When kesterite Ag2ZnSnS4 (at 4 GPa) is calculated with PET-OMAD-S (machine-learned potential), the lowest zone-centre optic mode frequency (negative when imaginary) is 13.26 cm-1.

We ran GGA-PBEsol on LiAgTa2O6 in R3, no. 146 and found that its low-frequency dielectric constant is 60.1.

When ordered Ga0.2Al0.8As0.6P0.4 in R3m, no. 160 is calculated with optPBE-vdW, the calculated lowest direct band-gap energy E_dir is 1.471 eV.

We ran optB88-vdW on SrZnCuGe2 in I-4m2 and found that its average volume per atom is 19.7 Å3/atom.

We ran SevenNet-l3i5 (machine-learned potential) on Hf8Pd in I4/mmm, no. 139 (at 3 GPa) (remark: without LO-TO splitting) and found that its highest Γ-point phonon frequency is 124 cm-1.

We ran r²SCAN on SrGeO2 in Pmmn, no. 59 (remark: without LO-TO splitting) and found that its highest Γ-point phonon frequency is 765 cm-1.

We ran GGA-PBEsol on LaAg3Zn2 in P6/mmm, no. 191 (on the lattice of LaPt3Zn2) and found that its D(E) averaged from about 0.2 eV below to about 0.2 eV above EF is 0.520 states/eV per atom, its ħω_p (directional average) is 5.112 eV, its intraband plasma energy for polarisation parallel to the basal plane is 4.111 eV, its intraband plasma frequency ωp (E ∥ c) is 6.678 eV, its direction-averaged ρλ is 11.37 10⁻¹⁶ Ω m² and its in-plane ρλ product is 15.37 10⁻¹⁶ Ω m².

We ran LDA on Al3As2Sb in P3m1 and found that its CBM effective mass is 0.32 mₑ.

When SrLi2SiTe4 in I222, no. 23 is calculated with TASK, the hole conductivity effective mass (directional harmonic mean) is 0.536 mₑ.

We ran LDA on MgHfPd2 in Fm-3m, no. 225 (+3% biaxial strain in the (111) plane) and found that its D(E) averaged from about 0.2 eV below to about 0.2 eV above EF is 0.591 states/eV per atom, its ⟨vF⟩ is 5.893 10⁵ m/s, its energy difference ΔE with respect to the unstrained lattice is 22.25 meV/atom and its average in-plane stress (tensile positive) is 7.070 GPa.

We ran LDA on Rb2AgTeH in P4/mmm, no. 123 and found that its D(E) averaged from about 0.4 eV below to about 0.4 eV above EF is 0.183 states/eV per atom.

We ran GGA-PBEsol on TaNb5N6 in P-6, no. 174 and found that its average volume per atom is 11.2 Å3/atom.

We ran EAM (force field) on TiPtCu4 in F-43m, no. 216 (+4.5% shear strain between [110] and [001]) (remark: without LO-TO splitting) and found that its highest Γ-point phonon frequency is 412 cm-1.

When La2SeSF2 in Imm2 is calculated with GGA-PBEsol, the average ε∞ is 6.271 and the directionally averaged long-wavelength refractive index is 2.504.

When AuF2 in Cmce (+1% uniaxial strain along [001]) is calculated with r²SCAN+D3(BJ), the lowest zone-centre optic mode frequency (negative when imaginary) is -115.4 cm-1.

We ran BEEF-vdW on HfAu4 in I4/m and found that its lowest zone-centre optic mode frequency (negative when imaginary) is 67.90 cm-1.

When LaHfC in Pmmn, no. 59 is calculated with r²SCAN, the calculated density is 8.301 g/cm³, the average nearest-neighbor distance ⟨dNN⟩ is 2.374 Å, the lattice constant a is 3.503 Å, the lattice constant b is 4.607 Å, the unit-cell edge length c is 8.166 Å and the average nearest-neighbor distance at the 4-coordinate Hf site is 2.286 Å.

When rutile TiO2 in P4_2/mnm, no. 136 (+3.6% shear strain between [110] and [001]) is calculated with GGA-PBEsol, the energy difference ΔE with respect to the unstrained lattice is 5.021 meV/atom and the τ_shear is 4.321 GPa.

We ran HSE on Rh3Ga2Al in P4/mmm, no. 123 (on the lattice of Co3Ga2Al) and found that its calculated band-gap energy is 0.00 eV.

We ran PET-OMat-S (machine-learned potential) on Pb2ZnSnTe4 in P4mm, no. 99 and found that its lowest zone-centre optic mode frequency (negative when imaginary) is -96.84 cm-1.

We ran AM05 on Sr2HfSe4 in Pbam, no. 55 (on the lattice of Sr2HfS4) and found that its calculated lowest direct band-gap energy E_dir is 0.709 eV.

When Si3Ge3N8 in R-3m is calculated with GGA-PBEsol, the average volume per atom is 9.1 Å3/atom.

When TaSiP in P4/nmm is calculated with SG4, the lowest zone-centre optic mode frequency (negative when imaginary) is 96.74 cm-1.

When ordered Mo0.25W0.75C in Cm, no. 8 is calculated with optB86b-vdW, the D(E) averaged from about 0.4 eV below to about 0.4 eV above EF is 0.440 states/eV per atom.